| compound | symmetry | case | theory | result |
|---|---|---|---|---|
| Ba2ZrPbO6 | P4/mmm | +1% uniaxial strain along [001] | GGA-PBEsol | energy relative to the unstrained cell 1.100 meV/atom; uniaxial stress, positive in tension 2.279 GPa |
| rhombohedral MgZn5O6 | R3, no. 146 | ε_biax = +1.5% in the (10-10) plane | rigid-ion Morse (force field) | energy relative to the unstrained cell 2.617 meV/atom; mean in-plane stress, positive in tension 2.481 GPa |